DFT results

MoAl2B2 [Imm2], on the lattice of CrAl2B2 by GGA-PBEsol -> mean nearest-neighbour distance 1.993 Å, ⟨d⟩ from the Mo site to its 4 NNs 2.188 Å